First-principles data

| Formula | Symmetry | Case | Method | Surface energy γ [J/m2] |
|---|---|---|---|---|
| Hg1 N1 Ti2(0001) surface | P63/mmc | different surface termination | r2SCAN meta-GGA | 1.9 |
| FeB-type YNi | Pnma | (100) surface, no spin | r2SCAN meta-GGA | 1.4 |